First-principles data

Ru(0001) with a quarter monolayer of atomic oxygen adsorbed at hcp hollows in a (2×2) arrangement, surface Ru atom (bonded to 9 Ru, and to O of the adsorbate; 1.2 Å below the adsorbate-free surface's top heavy atom) beside intact adsorbed EtOH, 0.99 nm⁻² coverage | PBEsol ΔSCF on r2SCAN+rVV10 geometries | ruthenium 3d5/2 electron binding energy below the Fermi level after calibration against a single experimental peak 279.76 eV | Ru 3d5/2 binding energy shift relative to the substrate peak -0.24 eV
clean RuAl(110) surface, surface Ru atom (bonded to 6 Al and 4 Ru, and to N of the adsorbate; 0.2 Å above the adsorbate-free surface's top heavy atom) beside intact adsorbed SiH3(NMe2), 1.00 nm⁻² coverage | r2SCAN ΔSCF on r2SCAN+rVV10 geometries (remark: its lab check passed, but had no case like this; its calibration, in a metal, may not carry over; at best metastable, as a reacted form is lower) | ruthenium 3d5/2 electron binding energy below the Fermi level after calibration against a single experimental peak 278.89 eV
hydroxylated monoclinic HfO$_2$($\bar{1}$11) surface (2.3 terminal OH/nm², 2.3 bridging OH/nm²), Ru atom (bonded to 10 C) of intact adsorbed (2,4-dimethylpentadienyl)(ethylcyclopentadienyl)ruthenium, 0.76 nm⁻² coverage | HSE06 ΔSCF on r2SCAN+rVV10 geometries (remark: its lab check passed, but had no case like this; its calibration, in a metal, may not carry over; less sure for a transition metal in a compound) | BE(Ru 3d5/2) relative to E$_{vac}$ of the surface prior to adsorption (single-line experimental calibration) 285.64 eV